First-principles data

Compound; Space group; Case; measured; Theory; Result
CGe6Si5; #6; As dopant on a Si site (site 2 of 5), sublattice concentration 1/10; -; HSE06; average DOS within approximately ±0.4 eV of the Fermi level 0.117 states/eV per atom
KCuS (potassium copper sulfide); #62; (001)-oriented surface, d_slab = 6.2 Å; -; HISS; electron affinity (EA) 1.13 eV
ordered Mg0.5Hg0.5S; #8; (010)-oriented surface, d_slab = 4.1 Å; -; PBEsol+D3; computed E_g^dir 2.292 eV
Ir2S3 (iridium sulfide); #60; -; formation enthalpy -234 kJ/mol; r²SCAN; formation energy -0.51 eV per atom
AsS2Y3; #164; (11-20)-oriented surface, d_slab = 5.9 Å; -; PBEsol; average DOS within approximately ±0.2 eV of the Fermi level 0.329 states/eV per atom
CHfN2Zr2; #139; O dopant on a C site, sublattice concentration 1/5; -; r²SCAN; average DOS within approximately ±0.4 eV of the Fermi level 0.293 states/eV per atom
ZrTi2SnS8 (zirconium titanium tin sulfide); #156; neutral Ti monovacancy (site 2 of 2), simulation box of 36 atoms; -; DD-r²SCANH; "computed width of the largest electronic gap close to E_F 1.082 eV; computed electronic gap between occupied and empty levels 1.082 eV"
orthorhombic CaO3Zr; -; -; -; r²SCAN+rVV10; "computed width of the largest electronic gap close to E_F 4.585 eV; computed electronic gap between occupied and empty levels 4.585 eV"
Hg2Mo2O7; P2/c; Zn substituting for Hg, 1 in 8; -; HSE06; "a-axis length 6.025 Å; unit-cell parameter b 4.012 Å; c-axis lattice parameter 14.54 Å; average distance from the dopant site to its nearest neighbor 1.893 Å; ΔV_atom/V_atom -2.011 %"
Cd3S2SeTe3Zn3; #6; -; -; HSE06; computed bandgap 1.41 eV
CsRu2AsP; Cmcm; -; -; BEEF-vdW; cell volume per atom 24.6 Å³/atom
Pd5Ag7; C2/m; -; -; EAM (force field); lowest zone-centre optic mode frequency (negative when imaginary) 48.90 cm⁻¹